Computed values

When the reaction SiH(CH3)3* → Si(CH3)3* + H* on Mo(110) precovered with 5.3 Br per nm² (1.12 nm² cell) is calculated with RPBE//rev-vdW-DF2 (remark: the layer rearranges into a higher form than its reference, and a lower one may exist; any barrier to entering the layer is left out), the transition-state level on the energy profile, with the gas-phase reactant as zero is 1.19 eV.